compound, symmetry, case, theory, B_0 [GPa]
rhombohedral GaAl3P3As, "R3m, rhombohedral", in the unit cell of GaAl3P3Sb, MACE-MPA-0 (machine-learned potential), 71
tetragonal CoPt12Pd3, "P4/mmm, tetragonal", -, EAM (force field), 284